First-principles data

amorphous SiO2 after drying, with exposed, strained Si and a free OH coverage of 1.4 per nm², reaction Mo(CO)6 → Mo(CO)5* + CO, 1.45 nm² cell, gas at 10 Pa | transition-state theory on rev-vdW-DF2//r2SCAN+rVV10 (remark: this method missed its lab check on sticking probabilities; one patch of a glass that a learned potential made; the slab has a lower form) | activation energy of the reaction from the adsorbed state, from the local Arrhenius slope at 250 °C: 1.29 eV | log10[k(250 °C)/s⁻¹] for the adsorbed precursor state reacting: 1.0 | log10 of the rate constant of the reverse reaction in s⁻¹ at 250 °C: 8.3 | log10 of the reaction probability at 250 °C: -12.3